Si (elemental silicon) [Fd-3m], isotropic in-plane tensile strain, (111) orientation, out-of-plane lattice spacing optimized
functional: r²SCAN
relative volume change at 24% biaxial strain: 44.3 %

LiTaO3 [R3c], LiNbO3-type structure, in compression along [10-10], other stresses relaxed
functional: r²SCAN
volumetric strain (expansion positive) under 0.8% compressive strain: -0.5 %
volumetric strain (expansion positive) under 2% compressive strain: -1.2 %
volumetric strain (expansion positive) under 4% compressive strain: -2.4 %
volumetric strain (expansion positive) under 6% compressive strain: -3.5 %
volumetric strain (expansion positive) under 8% compressive strain: -4.6 %
volumetric strain (expansion positive) under 10% compressive strain: -5.8 %

ZnO [P63mc], wurtzite structure, in tension along [10-10], other stresses relaxed
functional: r²SCAN
dilatation at 1% applied strain in tension: 0.3 %
dilatation at 2.5% applied strain in tension: 0.6 %
dilatation at 5% applied strain in tension: 1.1 %
dilatation at 7.5% applied strain in tension: 1.5 %
dilatation at 10% applied strain in tension: 1.8 %
dilatation at 12.5% applied strain in tension: 1.8 %

TiSi2 (titanium disilicide) [Fddd], C54 phase, b < a < c, uniaxial tension along [110], all other stress components relaxed
functional: r²SCAN
dilatation at 17.5% applied strain in tension: 16.6 %

BN (boron nitride) [F-43m], pure shear stress on the (111) plane in the [-1-12] direction
functional: r²SCAN
relative volume change at 1.4% shear strain: 0.0 %
relative volume change at 3.5% shear strain: 0.0 %
relative volume change at 7% shear strain: 0.1 %
relative volume change at 10.5% shear strain: 0.3 %
relative volume change at 14% shear strain: 0.5 %
relative volume change at 17.5% shear strain: 0.9 %

AlN (aluminium nitride) [P63mc], periodically ordered alloy containing 1 Si_Al per 8 Al lattice sites, wurtzite phase, neutral Al7SiN8 cell with P3m1 symmetry, sheared on the (10-10) plane in the [-12-10] direction, all other stresses relaxed to zero
functional: r²SCAN
relative volume change at 21% shear strain: -1.1 %
relative volume change at 24.5% shear strain: -2.0 %
relative volume change at 28% shear strain: -3.2 %

GaAs (gallium monoarsenide) [F-43m], periodically ordered alloy containing 1 Al_Ga per 4 Ga lattice sites, electrically neutral P-43m cell of Ga3AlAs4, shear loading along [11-2] on (111), fully relaxed apart from the imposed shear
functional: r²SCAN
relative volume change at 42% shear strain: -5.2 %
relative volume change at 45.5% shear strain: -6.2 %
relative volume change at 49% shear strain: -7.6 %

Si3N4 (trisilicon tetranitride) [P63/m], β-Si3N4 structure, under hydrostatic tensile stress
functional: r²SCAN
volumetric strain at 0.8% mean normal strain: 2.4 %
volumetric strain at 2% mean normal strain: 6.1 %
volumetric strain at 4% mean normal strain: 12.5 %
volumetric strain at 6% mean normal strain: 19.1 %
volumetric strain at 8% mean normal strain: 26.0 %
volumetric strain at 10% mean normal strain: 33.1 %

SiO2 (silicon(IV) oxide) [P3121], α-quartz structure, uniaxial tension along [10-10], all other stress components relaxed
functional: r²SCAN
dilatation at 1% applied strain in tension: 0.7 %
dilatation at 2.5% applied strain in tension: 1.7 %
dilatation at 5% applied strain in tension: 3.2 %
dilatation at 7.5% applied strain in tension: 4.2 %
dilatation at 8.8% applied strain in tension: 4.4 %
dilatation at 10% applied strain in tension: 4.4 %

Ta (elemental tantalum) [Im-3m], relaxed [111] tensile loading at a fixed hydrostatic pressure of 4 GPa, with the pressurized crystal as the stress and strain reference
functional: r²SCAN
remark: the structure may change to another form before the highest stress; past the first instability in r2SCAN
dilatation at 37.5% applied strain in tension: 14.2 %
dilatation at 40% applied strain in tension: 15.0 %
dilatation at 42.5% applied strain in tension: 15.2 %

NiAl (nickel monoaluminide) [Pm-3m], relaxed [111] tensile loading at a fixed hydrostatic pressure of 8 GPa, with the pressurized crystal as the stress and strain reference
functional: r²SCAN
dilatation at 1% applied strain in tension: 0.6 %
dilatation at 2.5% applied strain in tension: 1.4 %
dilatation at 5% applied strain in tension: 2.9 %
dilatation at 7.5% applied strain in tension: 4.3 %
dilatation at 10% applied strain in tension: 5.5 %
dilatation at 12.5% applied strain in tension: 6.8 %

Ir [Fm-3m], in tension along [100], other stresses relaxed
functional: r²SCAN
remark: past the first instability in r2SCAN
dilatation at 12.5% applied strain in tension: 6.3 %
dilatation at 15% applied strain in tension: 7.6 %
dilatation at 17.5% applied strain in tension: 8.7 %
dilatation at 20% applied strain in tension: 10.0 %
dilatation at 22.5% applied strain in tension: 11.3 %
dilatation at 25% applied strain in tension: 12.5 %

Mo (molybdenum) [Im-3m], pure shear stress on the (110) plane in the [001] direction
functional: r²SCAN
relative volume change at 1.4% shear strain: 0.0 %
relative volume change at 3.5% shear strain: 0.1 %
relative volume change at 7% shear strain: 0.2 %
relative volume change at 10.5% shear strain: 0.5 %
relative volume change at 14% shear strain: 0.9 %
relative volume change at 17.5% shear strain: 1.3 %

Al [Fm-3m], in biaxial tension in (100), equal strains in the plane, free along its normal
functional: r²SCAN
relative volume change at 0.8% biaxial strain: 0.9 %
relative volume change at 2% biaxial strain: 2.1 %
relative volume change at 4% biaxial strain: 4.2 %
relative volume change at 6% biaxial strain: 6.2 %
relative volume change at 8% biaxial strain: 8.0 %
relative volume change at 9% biaxial strain: 8.4 %

SiC (carborundum) [P63mc], polytype 4H, laterally constrained uniaxial deformation normal to (0001)
functional: r²SCAN
dilatation at 1.2% applied strain in tension: 1.2 %
dilatation at 3% applied strain in tension: 3.0 %
dilatation at 6% applied strain in tension: 6.0 %
dilatation at 9% applied strain in tension: 9.0 %
dilatation at 12% applied strain in tension: 12.0 %
dilatation at 15% applied strain in tension: 15.0 %

InP [F-43m], in biaxial tension in (100), equal strains in the plane, free along its normal
functional: r²SCAN
relative volume change at 0.8% biaxial strain: 0.7 %
relative volume change at 2% biaxial strain: 1.7 %
relative volume change at 4% biaxial strain: 3.2 %
relative volume change at 6% biaxial strain: 4.6 %
relative volume change at 8% biaxial strain: 5.6 %
relative volume change at 10% biaxial strain: 6.4 %

MoSi2 (moly disilicide) [I4/mmm], C11b phase, under uniaxial compressive stress along [100]
functional: r²SCAN
remark: past the first instability in r2SCAN
volumetric strain (expansion positive) under 17% compressive strain: -0.6 %
volumetric strain (expansion positive) under 18% compressive strain: -0.2 %

GaN (gallium mononitride) [P63mc], hexagonal wurtzite, tensile loading parallel to [2-1-13], cell otherwise free to deform
functional: r²SCAN
dilatation at 1% applied strain in tension: 0.5 %
dilatation at 2.5% applied strain in tension: 1.2 %
dilatation at 5% applied strain in tension: 2.4 %
dilatation at 7.5% applied strain in tension: 3.6 %
dilatation at 10% applied strain in tension: 4.8 %
dilatation at 12.5% applied strain in tension: 6.0 %

CdTe (cadmium(II) telluride) [F-43m], pure shear stress on the (111) plane in the [11-2] direction
functional: r²SCAN
relative volume change at 42% shear strain: -6.8 %
relative volume change at 45.5% shear strain: -7.8 %
relative volume change at 49% shear strain: -9.0 %
relative volume change at 51.3% shear strain: -9.8 %
relative volume change at 52.5% shear strain: -10.3 %
relative volume change at 54.2% shear strain: -11.0 %

CoSi2 [Fm-3m], fluorite-type structure, in tension along [221], other stresses relaxed
functional: r²SCAN
dilatation at 12.5% applied strain in tension: 5.0 %

RuAl (ruthenium monoaluminide) [Pm-3m], under hydrostatic tension
functional: r²SCAN
remark: run without spin, though a magnetic state lies lower at the highest stress; past the first instability in r2SCAN
volumetric strain at 12% mean normal strain: 40.5 %
volumetric strain at 14% mean normal strain: 48.2 %
volumetric strain at 16% mean normal strain: 56.1 %
volumetric strain at 18% mean normal strain: 64.3 %
volumetric strain at 20% mean normal strain: 72.8 %

TaN (tantalum(III) nitride) [Fm-3m], pure shear stress on the (001) plane in the [110] direction
functional: r²SCAN
remark: in r2SCAN the structure is unstable, or nearly so, even before it's strained
relative volume change at 35% shear strain: 1.1 %
relative volume change at 38.5% shear strain: 1.6 %
relative volume change at 40.2% shear strain: 2.1 %
relative volume change at 42% shear strain: 2.6 %
relative volume change at 42.9% shear strain: 3.0 %
relative volume change at 43.8% shear strain: 3.7 %

Pd (palladium) [Fm-3m], pure shear stress on the (111) plane in the [11-2] direction
functional: r²SCAN
remark: a lower, probably false magnetic state was set aside
relative volume change at 17.5% shear strain: 0.4 %
relative volume change at 18.4% shear strain: 0.5 %
relative volume change at 19.2% shear strain: 0.5 %
relative volume change at 21% shear strain: 0.6 %
relative volume change at 24.5% shear strain: 0.7 %

Ga2O3 (gallium sesquioxide) [C2/m], β-gallia-type structure, axes b < c < a, β = 104°, in hydrostatic tension
functional: r²SCAN
remark: past the peak, where the crystal may have given way; past the first instability in r2SCAN
volumetric strain at 5% mean normal strain: 14.7 %

TiN (titanium(III) nitride) [Fm-3m], relaxed [111] tensile loading at a fixed hydrostatic pressure of 4 GPa, with the pressurized crystal as the stress and strain reference
functional: r²SCAN
remark: past the first instability in r2SCAN
dilatation at 17.5% applied strain in tension: 10.3 %
dilatation at 20% applied strain in tension: 12.1 %
dilatation at 22.5% applied strain in tension: 13.9 %
dilatation at 25% applied strain in tension: 15.8 %
dilatation at 27.5% applied strain in tension: 17.7 %
dilatation at 30% applied strain in tension: 19.8 %

Ge (germanium) [Fd-3m], tensile axis ∥ [100], all other σij = 0
functional: r²SCAN
dilatation at 15% applied strain in tension: 9.2 %
dilatation at 17.5% applied strain in tension: 10.9 %
dilatation at 20% applied strain in tension: 12.6 %
dilatation at 22.5% applied strain in tension: 14.1 %
dilatation at 25% applied strain in tension: 15.5 %
dilatation at 27.5% applied strain in tension: 16.5 %

W (wolfram) [Im-3m], tensile axis ∥ [221], all other σij = 0
functional: r²SCAN
dilatation at 1% applied strain in tension: 0.4 %
dilatation at 2.5% applied strain in tension: 1.1 %
dilatation at 5% applied strain in tension: 2.1 %
dilatation at 7.5% applied strain in tension: 3.2 %
dilatation at 10% applied strain in tension: 4.2 %
dilatation at 12.5% applied strain in tension: 5.3 %

Rh [Fm-3m], in tension along [210], other stresses relaxed
functional: r²SCAN
dilatation at 11.2% applied strain in tension: 4.4 %
dilatation at 12.5% applied strain in tension: 4.6 %

La2O3 (lanthanum sesquioxide) [P-3m1], A-type structure, in tension along [10-10], other stresses relaxed
functional: r²SCAN
dilatation at 15% applied strain in tension: 5.7 %
dilatation at 17.5% applied strain in tension: 7.0 %
dilatation at 20% applied strain in tension: 8.1 %
dilatation at 22.5% applied strain in tension: 9.0 %
dilatation at 24% applied strain in tension: 9.1 %
dilatation at 25% applied strain in tension: 9.2 %

HfO2 (hafnium(IV) oxide) [P21/c], shear along [00-1] on (110) with the remaining stresses relaxed, baddeleyite cell with a < b < c and β = 100°
functional: r²SCAN
relative volume change at 1.4% shear strain: 0.1 %
relative volume change at 3.5% shear strain: 0.3 %
relative volume change at 7% shear strain: 0.6 %
relative volume change at 8.8% shear strain: 0.8 %
relative volume change at 10.5% shear strain: 1.2 %
relative volume change at 11.3% shear strain: 1.4 %

C [Fd-3m], in shear on (001) along [110], other stresses relaxed
functional: r²SCAN
remark: past the first instability in r2SCAN
relative volume change at 21% shear strain: 4.8 %
relative volume change at 21.5% shear strain: 5.1 %
relative volume change at 21.9% shear strain: 5.6 %
relative volume change at 22.3% shear strain: 5.9 %

Cu (copper) [Fm-3m], isotropic in-plane tensile strain, (110) orientation, out-of-plane lattice spacing optimized
functional: r²SCAN
remark: past the first instability in r2SCAN
relative volume change at 20% biaxial strain: 34.3 %
relative volume change at 22% biaxial strain: 38.5 %
relative volume change at 24% biaxial strain: 42.9 %
relative volume change at 26% biaxial strain: 47.4 %